Computed values

According to DFT-r2SCAN, Ru<sub>2</sub>Si in #12 has a C<sub>46</sub> of 6.3 GPa.

At the DFT-r2SCAN level, BaIn<sub>2</sub> in #74 shows a C<sub>11</sub> of 66.7 GPa, a C<sub>12</sub> of 16.2 GPa, a C<sub>13</sub> of 21.8 GPa, a C<sub>22</sub> of 66.0 GPa, a C<sub>23</sub> of 24.6 GPa and a C<sub>33</sub> of 54.5 GPa.

According to DFT-r2SCAN, ordered ZnSiAs<sub>0.5</sub>P<sub>1.5</sub> in #5 has a C<sub>46</sub> of 0.5 GPa.

At the DFT-r2SCAN level, α-lithamide in #82 shows a C<sub>16</sub> of 0.1 GPa.

According to r2SCAN+rVV10, AgAl<sub>5</sub>Te<sub>8</sub> in #5 has a C<sub>44</sub> of 26.6 GPa, a C<sub>55</sub> of 12.9 GPa, a C<sub>66</sub> of 27.7 GPa, a C<sub>15</sub> of 0.4 GPa, a C<sub>25</sub> of 0.2 GPa and a C<sub>35</sub> of -0.1 GPa.

At the DFT-r2SCAN level, CuGaAl4 in I41/amd shows a C<sub>11</sub> of 125 GPa, a C<sub>12</sub> of 69.4 GPa, a C<sub>13</sub> of 65.8 GPa, a C<sub>33</sub> of 134 GPa, a C<sub>44</sub> of 54.5 GPa and a C<sub>66</sub> of 46.6 GPa.

At the DFT-r2SCAN level, Ba4In2F in I4/mmm shows a C<sub>11</sub> of 38.8 GPa, a C<sub>12</sub> of 18.3 GPa, a C<sub>13</sub> of 15.9 GPa, a C<sub>33</sub> of 33.9 GPa, a C<sub>44</sub> of 8.3 GPa and a C<sub>66</sub> of 16.4 GPa.

At the DFT-r2SCAN level, MgZrRhGa in #216 shows a C<sub>11</sub> of 153 GPa, a C<sub>12</sub> of 110 GPa and a C<sub>44</sub> of 60.7 GPa.

According to r2SCAN+rVV10, ordered TiTe<sub>0.5</sub>S<sub>1.5</sub> in #6 has a C<sub>44</sub> of 11.2 GPa, a C<sub>55</sub> of 9.2 GPa, a C<sub>66</sub> of 44.3 GPa, a C<sub>15</sub> of 2.1 GPa, a C<sub>25</sub> of -2.3 GPa and a C<sub>35</sub> of 0.2 GPa.

At the r2SCAN+rVV10 level, V<sub>2</sub>WSe<sub>6</sub> in #12 shows a C<sub>11</sub> of 50.9 GPa, a C<sub>12</sub> of 14.1 GPa, a C<sub>13</sub> of 37.6 GPa, a C<sub>22</sub> of 140 GPa, a C<sub>23</sub> of 11.8 GPa and a C<sub>33</sub> of 70.1 GPa.

According to DFT-r2SCAN, CsCl-type YbCd has a C<sub>11</sub> of 58.7 GPa, a C<sub>12</sub> of 36.2 GPa and a C<sub>44</sub> of 38.5 GPa.

At the DFT-r2SCAN level, Ta<sub>4</sub>AlC<sub>3</sub> MAX phase shows a C<sub>11</sub> of 486 GPa, a C<sub>12</sub> of 136 GPa, a C<sub>13</sub> of 143 GPa, a C<sub>33</sub> of 444 GPa and a C<sub>44</sub> of 144 GPa.

At the DFT-r2SCAN level, HfTiO4 in P21212 shows a C<sub>11</sub> of 318 GPa, a C<sub>12</sub> of 179 GPa, a C<sub>13</sub> of 185 GPa, a C<sub>22</sub> of 354 GPa, a C<sub>23</sub> of 132 GPa and a C<sub>33</sub> of 312 GPa.

At the r2SCAN+rVV10 level, C10H10BrClN2OS in P-1 shows a C<sub>45</sub> of 0.9 GPa, a C<sub>46</sub> of -1.2 GPa and a C<sub>56</sub> of 0.9 GPa.

According to DFT-r2SCAN, Ba<sub>2</sub>Zn<sub>2</sub>In in #71 has a C<sub>11</sub> of 76.4 GPa, a C<sub>12</sub> of 19.3 GPa, a C<sub>13</sub> of 9.2 GPa, a C<sub>22</sub> of 30.2 GPa, a C<sub>23</sub> of 19.7 GPa and a C<sub>33</sub> of 48.2 GPa.

According to DFT-r2SCAN, HfAsTe in #71 has a C<sub>11</sub> of 158 GPa, a C<sub>12</sub> of 30.0 GPa, a C<sub>13</sub> of 62.5 GPa, a C<sub>22</sub> of 159 GPa, a C<sub>23</sub> of 46.1 GPa and a C<sub>33</sub> of 176 GPa.

At the DFT-r2SCAN level, Sc<sub>2</sub>MgSi<sub>2</sub> in #127 shows a C<sub>11</sub> of 170 GPa, a C<sub>12</sub> of 48.5 GPa, a C<sub>13</sub> of 58.5 GPa, a C<sub>33</sub> of 145 GPa, a C<sub>44</sub> of 88.8 GPa and a C<sub>66</sub> of 84.2 GPa.

At the DFT-r2SCAN level, Sr2Au3 in Immm shows a C<sub>11</sub> of 81.6 GPa, a C<sub>12</sub> of 48.4 GPa, a C<sub>13</sub> of 41.2 GPa, a C<sub>22</sub> of 70.3 GPa, a C<sub>23</sub> of 41.6 GPa and a C<sub>33</sub> of 85.2 GPa.

At the DFT-r2SCAN level, Nd6Si4S17 in P-1 shows a C<sub>11</sub> of 73.7 GPa, a C<sub>12</sub> of 41.0 GPa, a C<sub>13</sub> of 34.3 GPa, a C<sub>22</sub> of 77.7 GPa, a C<sub>23</sub> of 41.3 GPa and a C<sub>33</sub> of 84.5 GPa.

According to DFT-r2SCAN, La<sub>3</sub>Y<sub>4</sub>S<sub>8</sub> in #12 has a C<sub>44</sub> of 28.9 GPa, a C<sub>55</sub> of 30.1 GPa, a C<sub>66</sub> of 30.8 GPa, a C<sub>15</sub> of -0.8 GPa, a C<sub>25</sub> of 0.3 GPa and a C<sub>35</sub> of 0.3 GPa.

At the DFT-r2SCAN level, trititanium aluminide in #139 shows a C<sub>11</sub> of 158 GPa, a C<sub>12</sub> of 93.2 GPa, a C<sub>13</sub> of 82.6 GPa, a C<sub>33</sub> of 163 GPa, a C<sub>44</sub> of 95.5 GPa and a C<sub>66</sub> of 103 GPa.

At the DFT-r2SCAN level, CaY<sub>2</sub>ZrN<sub>4</sub> in #10 shows a C<sub>44</sub> of 125 GPa, a C<sub>55</sub> of 126 GPa, a C<sub>66</sub> of 135 GPa, a C<sub>15</sub> of -5.2 GPa, a C<sub>25</sub> of 2.1 GPa and a C<sub>35</sub> of -3.9 GPa.

At the DFT-r2SCAN level, YbHCl in P4/nmm shows a C<sub>11</sub> of 105 GPa, a C<sub>12</sub> of 29.5 GPa, a C<sub>13</sub> of 37.8 GPa, a C<sub>33</sub> of 50.0 GPa, a C<sub>44</sub> of 41.0 GPa and a C<sub>66</sub> of 43.1 GPa.

At the DFT-r2SCAN level, Y<sub>3</sub>Au<sub>4</sub>Al<sub>2</sub> in #38 shows a C<sub>11</sub> of 109 GPa, a C<sub>12</sub> of 97.9 GPa, a C<sub>13</sub> of 102 GPa, a C<sub>22</sub> of 148 GPa, a C<sub>23</sub> of 65.8 GPa and a C<sub>33</sub> of 138 GPa.

At the DFT-r2SCAN level, Sr<sub>2</sub>Zn<sub>2</sub>Ga in #12 shows a C<sub>11</sub> of 56.2 GPa, a C<sub>12</sub> of 26.5 GPa, a C<sub>13</sub> of 13.0 GPa, a C<sub>22</sub> of 71.3 GPa, a C<sub>23</sub> of 20.4 GPa and a C<sub>33</sub> of 57.7 GPa.

According to r2SCAN+rVV10, SrLaAuTeSe<sub>2</sub> in #63 (remark: elastically unstable) has a C<sub>11</sub> of 101 GPa, a C<sub>12</sub> of 30.3 GPa, a C<sub>13</sub> of 13.9 GPa, a C<sub>22</sub> of 55.4 GPa, a C<sub>23</sub> of 25.6 GPa and a C<sub>33</sub> of 73.2 GPa.

At the DFT-r2SCAN level, MgMn<sub>2</sub>S<sub>4</sub> in #10 shows a C<sub>46</sub> of 3.6 GPa.

According to DFT-r2SCAN, ZnCr<sub>2</sub>Se<sub>4</sub> in #227 has a C<sub>11</sub> of 117 GPa, a C<sub>12</sub> of 59.4 GPa and a C<sub>44</sub> of 45.2 GPa.

According to DFT-r2SCAN, YNi<sub>4</sub>Cu in #65 has a C<sub>44</sub> of 61.6 GPa, a C<sub>55</sub> of 81.2 GPa and a C<sub>66</sub> of 62.9 GPa.

At the DFT-r2SCAN level, Mg<sub>2</sub>Ag<sub>5</sub>Al<sub>3</sub> in #12 shows a C<sub>46</sub> of 6.7 GPa.

According to DFT-r2SCAN, Zn<sub>4</sub>V<sub>2</sub>O<sub>9</sub> in #4 has a C<sub>44</sub> of 37.8 GPa, a C<sub>55</sub> of 38.8 GPa, a C<sub>66</sub> of 30.8 GPa, a C<sub>15</sub> of 12.2 GPa, a C<sub>25</sub> of 10.4 GPa and a C<sub>35</sub> of 4.2 GPa.

According to DFT-r2SCAN, Nb3Mo3AlSn in R3 has a C<sub>15</sub> of 0.1 GPa.